Calculated properties

Task: estimate the BEEF-vdW result for Ba2SnPb3O6 (P1).
Answer: energy of mixing from BaSn2O3 and BaPb2O3 in the C2/c structure -6.282 meV/atom